DFT results

| crystal | case | method | minimum Si–Mo separation [angstrom] | Bader charge of the Si solute [e] | additional expansion perpendicular to the boundary plane vs. the clean boundary [angstrom] |
|---|---|---|---|---|---|
| Si at the Σ = 9 (114)[1-10] symmetric tilt grain boundary in bcc Mo | substitutional at Mo site, 1.19 solute atoms/nm² | r2SCAN | 2.54 | -0.72 | -0.06 |